First-principles data

1. Hf2Au3 (P4/nmm): r²SCAN cell parameter a 3.526 Å, lattice parameter c 15.05 Å, calculated density 16.82 g/cm³, ⟨d_NN⟩ 2.874 Å, smallest interatomic separation 2.869 Å
2. monoclinic Pb2PdCl6 (lead palladium chloride) (P21/c, no. 14), chlorine-site bromine (site 3 of 3), 8.33% Br-doped: HSE06 cell parameter a 9.560 Å, lattice parameter b 6.687 Å, lattice parameter c 7.944 Å, average bond length at the dopant site (3 nearest neighbors) 2.991 Å, relative variation of the volume per atom 1.654 %
3. tetragonal CoPt5 intermetallic (P4/mmm, no. 123), (101) facet, 10.6 Å thin film: LDA density of states within about 0.2 eV of the Fermi energy 1.450 states/eV per atom, spin polarization near the Fermi level -10.00 %, maximum site-projected spin moment 1.955 Bohr magnetons
4. monoclinic Hf3S2Se6V (Cm, no. 8), two-dimensional structure, 1 layer thick: rVV10 formation energy -1.08 eV/atom
5. Y3Ge2 (P4/mbm): PBEsol (remark: without LO-TO splitting) highest-frequency Γ mode without LO–TO splitting 194 cm^-1
6. rhombohedral Bi10Se3 (bismuth selenide) (R-3m, no. 166), selenium-site phosphorus (3-fold site), 1 out of 12: r²SCAN+D3(BJ) substitution energy E_sub 1.01 eV
7. cubic La7Zr intermetallic (Fm-3m, no. 225): PBEsol density of states within about 0.4 eV of the Fermi energy 1.514 states/eV per atom
8. hexagonal AuAl intermetallic (P63/mcm, no. 193), (0001) facet, 7.1 Å thin film: vdW-DF2 (remark: doubtful: it includes the strain energy of another functional's geometry) surface energy 0.53 J m⁻²
9. cubic MoZn3 intermetallic (Pm-3m, no. 221), neutral carbon in an interstitial position, 32-atom cell, Zn-rich growth conditions: HSE06 (remark: doubtful: it includes the strain energy of another functional's geometry) ΔE_f 1.77 eV
10. Zr2S3 (P-31c), neutral Xe interstitial, 40-atom cell, S-rich: revTPSS (remark: doubtful: it includes the strain energy of another functional's geometry) ΔE_f 5.40 eV
11. orthorhombic IrCo6Pt intermetallic (Pmmm, no. 47): MS-B86bl density of states within about 0.4 eV of the Fermi energy 0.925 states/eV per atom, spin polarization near the Fermi level -42.14 %, maximum site-projected spin moment 1.903 Bohr magnetons
12. rhombohedral CSi3 (R3, no. 146): HSE06 calculated maximum gap around the Fermi energy 1.202 eV, calculated gap between the highest occupied and lowest unoccupied levels 1.202 eV